Computed values

compound; symmetry; theory; unit-cell parameter a [Å]; cell length c [Å]; volumetric mass density [g/cm^3]; mean distance to the closest neighbouring atom [Å]; average distance from Sb to its 6 nearest neighbors [Å]
CsSbTe2; R3m; DFT-HSE06; 4.510; 26.81; 5.378; 3.272; 3.093